crystal; symmetry; theory; remark; minimum optical phonon frequency ω_min at the Γ point (imaginary modes negative) [cm⁻¹]
CuAlSTe; I212121; PET-OMat-S (machine-learned potential); -; 51.70
Nb6CrOsRu4; Immm, No. 71; PET-OMat-S (machine-learned potential); -; 63.40
PbGa2Se2Te2; Cccm; DFT-PBEsol; -; 16.74
In5SiS4; I4/m; DFT-PBEsol; -; 67.89
In4B2Sb3As3; P-4m2, No. 115; DFT-PBEsol; -; 25.18
Ga3NBi2; P4/mmm, No. 123; DFT-PBEsol; -; -278.8
KNiSbBr2Cl4; C2, No. 5; PET-OMat-S (machine-learned potential); -; 26.73
AuCu3-type UAl3; -; DFT (LDA); not the ground state; 188.5